First-principles data

- InAgTeSe in Pc: HSE06 hybrid DFT energy relative to the composition-weighted average of AgInSe2 and AgInTe2 in their Pna21 forms 9.052 meV per atom